DFT results

With PBE+D3(BJ), we obtain for a freestanding sheet of SnSSe in Pm (2 layers) an average nearest-neighbor distance of 2.635 Å, a z_max − z_min of the atomic positions of 9.060 Å and an average spacing between adjacent layers of 5.864 Å.
Calculations on a freestanding sheet of PbBr₂ in R3̄m (3 layers) with rVV10 yield an average nearest-neighbor distance of 3.083 Å, a z_max − z_min of the atomic positions of 15.92 Å and an average spacing between adjacent layers of 6.252 Å.